Task: estimate the r2SCAN+rVV10 shifted to the HSE06 gap result for C22H18Cl4O4 [C2/m, no. 12].
Answer: n_∞ 2.52, index of refraction n for 589 nm light 2.31, absorption coefficient at 589 nm from direct transitions 9.0 per μm and theoretical maximum power conversion efficiency of a 0.5 μm thick solar cell from direct absorption 21.0 %

Q: What does r2SCAN+rVV10 with HSE06 band edges give for I4/mmm Pt2Si(100) on Pnma BiCuS2(001) (remark: this method failed a lab check: a barrier's change between two metals on one substrate)?
A: The n-type SBH is 0.16 eV.

Task: estimate the r2SCAN result for double perovskite Sr2CaIrO6.
Answer: electric field gradient V_zz at Ir -1.60 ×10²¹ V/m², η of the EFG at Ir 0.88, Ir quadrupolar coupling constant C_Q (absolute value) 31.6 MHz and highest pure quadrupole resonance frequency of iridium 17.7 MHz

Task: estimate the r2SCAN+rVV10 result for Y6IrCl10 [P-1].
Answer: electric field gradient V_zz at Ir 48.8 ×10²¹ V/m², η of the EFG at Ir 0.14, Ir quadrupolar coupling constant C_Q (absolute value) 963 MHz and highest pure quadrupole resonance frequency of iridium 483 MHz

Q: What does r2SCAN + SOC give for TaCrPt2 [P4/mmm, no. 123]?
A: The Pt orbital moment for magnetization along the c axis is 0.011 μ_B, the Ta orbital magnetic moment (spin quantization axis along a) is -0.068 μ_B and the Cr orbital magnetic moment (spin quantization axis along a) is 0.010 μ_B.

Q: What does r2SCAN+rVV10 give for K3Pa3PuTe8 [R-3m, no. 166]?
A: The electric field gradient V_zz at K is -0.75 ×10²¹ V/m², the η of the EFG at K is 0.57, the K quadrupolar coupling constant C_Q (absolute value) is 1.10 MHz and the highest pure quadrupole resonance frequency of potassium is 0.580 MHz.

Task: estimate the r2SCAN+rVV10 result for Rb2USe2Br2 [I4/mmm].
Answer: average Bader volume of Rb 30.3 Å³, average Bader volume of U 20.4 Å³, average Bader volume of Se 37.3 Å³ and average Bader volume of Br 46.6 Å³

Task: estimate the r2SCAN+rVV10 result for iridium-193 Mössbauer spectra of NiIrSb6 [C2/m, no. 12].
Answer: Mössbauer quadrupole splitting of iridium -0.62 mm/s, electric field gradient V_zz at Ir -3.89 ×10²¹ V/m² and η of the EFG at Ir 0.47

Q: What does r2SCAN give for EuIr4B4 [P42/n, no. 86]?
A: The Ir quadrupolar coupling constant C_Q (absolute value) is 223 MHz and the highest pure quadrupole resonance frequency of iridium is 123 MHz.

Task: estimate the r2SCAN + SOC result for Li2TlCrF6 [C2/c, no. 15].
Answer: orbital moment per Cr atom for M ∥ [−0.83 0 1] -0.026 μ_B and orbital moment per Cr atom for M ∥ [0.64 0 1] -0.025 μ_B

Q: What does r2SCAN give for gold-197 Mössbauer spectra of Sc4AuC2P [P-6m2, no. 187]?
A: The Mössbauer quadrupole splitting of gold is 2.88 mm/s, the electric field gradient V_zz at Au is 27.2 ×10²¹ V/m² and the η of the EFG at Au is 0.00.

Q: What does r2SCAN give for Ca2Ni3AuGe4 [P-4m2, no. 115]?
A: The Au quadrupolar coupling constant C_Q (absolute value) is 53.6 MHz and the highest pure quadrupole resonance frequency of gold is 26.8 MHz.